1. O6 Pb1 Sb1 V1 (P312, #149): r²SCAN average volume per atom 13.7 Å³ per atom
2. B2 ScPt (Pm-3m), (111) surface, ending in half a plane of Sc over Pt: r²SCAN average surface stress (fxx + fyy)/2 (positive in tension) 1.6 N/m
3. CsSmMnSe3 (Cmcm), (011) surface, ending in Mn over Se, from the bulk band edges: HSE06 (remark: 4f levels left out) ionization potential 5.50 eV
4. CuAu-ordered CuAlS2, Mg_Al: r²SCAN with HSE06 band edges (remark: further charges may be stable) number of unpaired electrons per defect of charge 0 1, number of unpaired electrons per defect of charge -1 0.00
5. ordered Ga0.125Al0.875N (Cm, #8), N_Ga: HSE06 ZPL energy for hole capture by the -1 charge state 2.92 eV, Franck–Condon shift for hole capture at charge -1 1.41 eV, average phonon energy ⟨ħω⟩ for hole trapping at a defect of charge -1 62 meV, lower bound on the Huang–Rhys factor S for hole capture in charge state -1 22.8, classical barrier for nonradiative hole capture in charge state -1 0.40 eV, PL peak position for radiative hole capture by the -1 charge state 1.51 eV
6. Ag1 Ca1 Sb1 (Pnma, #62), (1 0 1)-oriented surface, top layer Sb, then Ca: r²SCAN surface energy γ 0.74 J/m^2
7. Pb1 S2 (I4/mcm, #140), V_S⁰, S-rich growth conditions: r²SCAN formation enthalpy 0.52 eV
8. ordered AgGa0.5Al0.5Se2 (I-4, #82), N_Se, at the defect's most favorable μ limit: r²SCAN+rVV10 with HSE06 band edges (remark: further charges may be stable) midgap formation energy 2.44 eV
9. LiNO3·3H2O (Cmcm, #63), (0 0 1)-oriented surface, top layer half a plane of Li, then O, from the bulk band edges: r²SCAN+rVV10 CBM depth below vacuum 2.98 eV
10. Mg2 N3 V1 (Cmc21, #36), Mo_V: r²SCAN with HSE06 band edges (remark: further charges may be stable) photoluminescence linewidth at room temperature for recombination of a valence-band hole with the defect in charge state 0 0.48 eV
11. Cl1 Ga1 Te1 (Pnnm, #58), V_Cl: r²SCAN+rVV10 with HSE06 band edges charge-state transition level (+/0) referenced to the VBM 1.40 eV, charge-state transition level (+/0) under the CBM 1.62 eV, charge-state transition level (0/-) referenced to the VBM 1.61 eV, charge-state transition level (0/-) under the CBM 1.42 eV
12. zinc-blende ZnO, V_O⁰, O-rich growth conditions: r²SCAN formation energy without structural relaxation 4.43 eV, change in net magnetisation 0.0 Bohr magnetons
13. wurtzite GaN (P63mc), Fe on Ga's site next to Mg on Ga's site: HSE06 charge-state transition level (0/-) referenced to the VBM 0.56 eV, charge-state transition level (0/-) under the CBM 2.64 eV
14. BaLa2Te4 (Cmcm), (001) surface, ending in Te over La, from the bulk band edges: HSE06 ionization potential 5.35 eV
15. Ag1 Ba1 (Pnma, #62), (0 0 1)-oriented surface, top layer Ba, then Ag: r²SCAN average surface stress (fxx + fyy)/2 (positive in tension) 0.2 N/m
16. HfW2O8 (P213), Nb on W's site, site 4a at 0.85 0.85 0.85: HSE06 (remark: further charges may be stable) charge-state transition level (0/-) referenced to the VBM 1.38 eV, charge-state transition level (0/-) under the CBM 4.05 eV
17. Mo1 N1 (P63/mmc, #194), vacancy-mediated nitrogen self-diffusion, path: the easiest that leads in all three directions: r²SCAN on a learned potential's paths energy barrier for 3D migration 3.83 eV
18. Hf3 Si1 (Pm-3m, #221), (1 1 0)-oriented surface, top layer half a plane of HfSi, then 2 Hf: r²SCAN WF 3.71 eV
19. Sb1 Zr3 (I-4, #82), (1 0 0)-oriented surface, top layer Zr, then Sb: r²SCAN WF 3.51 eV
20. Sc(Ru0.25Mn0.75)2 (P63/mmc, #194), random solid solution: r²SCAN mixing energy -52.9 meV/atom, interaction parameter Ω -0.423 eV per shared site, crystallographic density Dx 5.99 g/cm^3, V/V_Vegard − 1 -0.9 %
21. ordered Hf0.5Zr0.5O2 (Cmmm, #65), Ta_Zr: HSE06 photoluminescence linewidth at room temperature for recombination of a valence-band hole with the defect in charge state 0 0.76 eV
22. Na2 O5 Te2 (C2/c, #15), (0 0 1)-oriented surface, top layer O, then Te, Na, 2 O, O, Te, Na, 2 O, Na, Te, O, 2 O, Na, Te, O and TeO: r²SCAN surface energy γ 0.28 J/m^2
23. Dy2 O3 (P-3m1, #164), C_O, site 1a: 0 0 0: r²SCAN with HSE06 band edges (remark: further charges may be stable) number of unpaired electrons per defect of charge +4 0.00, number of unpaired electrons per defect of charge +3 1, number of unpaired electrons per defect of charge 0 2, number of unpaired electrons per defect of charge -1 1, number of unpaired electrons per defect of charge -2 0.00
24. Ca1 Mg1 Si1 (Pnma, #62): r²SCAN with HSE06 band edges p-type pinning energy E_pin(p) − E_VBM -0.91 eV, depth of the n-type pinning level below EC -0.67 eV